- GaN (gallium(III) nitride), B replacing Ga next to interstitial F, charge 0, spin 1/2, about Cs symmetry, nucleus: Ga with 4 N at 1.90 to 1.96 Å, 4.41 Å from the atom with the most spin, mean of 2 alike: HSE06 (remark: the isotropic part lacks core polarization) ⁶⁹Ga isotropic hyperfine coupling 21.8 MHz, b(⁶⁹Ga) (axial hf term, A∥ = a + 2b) 3.28 MHz
- β-Ga2O3 [C2/m], Mg on Ga's site next to Sn on Ga's site, charge +1, spin 1/2, on the Ga site with 6 O at a mean 2.00 Å and the Ga site with 6 O at a mean 2.00 Å, about C1 symmetry, nucleus: Ga with 4 O at 1.81 to 1.92 Å, 1.92 Å from the atom with the most spin: HSE06 (remark: the isotropic part lacks core polarization) ⁶⁹Ga isotropic hyperfine coupling -75.1 MHz, b(⁶⁹Ga) (axial hf term, A∥ = a + 2b) 2.08 MHz
- GaAs (gallium(III) arsenide), S replacing As next to a Ga vacancy defect, charge -1, spin 1/2, about Cs symmetry, nucleus: Ga with 4 As at 2.44 to 2.47 Å, 2.44 Å from the atom with the most spin, mean of 2 alike: DD-PBE0 on HSE06 geometries (remark: the isotropic part lacks core polarization) ⁶⁹Ga isotropic hyperfine coupling -22.5 MHz, b(⁶⁹Ga) (axial hf term, A∥ = a + 2b) 1.87 MHz